| crystal | space group | method | result |
|---|---|---|---|
| Ta3MgS6 | P6322 | DFT-r2SCAN | L* (CIELAB colour) 63; a* 2; b* (CIELAB color) -7; CIE 1976 a,b chroma 7 |
| Zn11Ca | I41/amd | DFT-r2SCAN | L* (CIELAB colour) 89; a* -2; b* (CIELAB color) 0.00; CIE 1976 a,b chroma 2 |
| Ca4Sn5Ge2 | P2/m | DFT-r2SCAN | formation energy from the elements -0.5 eV per atom |
| Eu3SbO7 | Cmcm | DFT-r2SCAN | fully spin-polarised energy range at the top of the valence band 1.00 eV; conduction band edge splitting ΔE_c between spin channels 2.89 eV |